{"compound": "hexagonal tungsten diselenide (0001) with a rhombohedral RbNdS2(0001) overlayer", "method": "r2SCAN+rVV10 with HSE06 band edges", "remark": "4f levels left out", "VBM of the film relative to the substrate [eV]": 0.77, "CBM of the film relative to the substrate [eV]": 2.43}